Calculations on Ca2Ag2SeTeF2 [P4mm] (on the lattice of Sr2Ag2SeTeF2) with DFT-r2SCAN yield a lowest optical-branch frequency at the BZ center (negative for an imaginary mode) of 32.83 cm⁻¹.
With SevenNet-l3i5 (machine-learned potential), we obtain for CuHg2AlSe4 [I-4] a lowest optical-branch frequency at the BZ center (negative for an imaginary mode) of 32.04 cm⁻¹.